First-principles data

r2SCAN meta-GGA gives Fe2HfZr (space group Fm-3m, No. 225) a DOS at EF of 0.37 per eV per atom.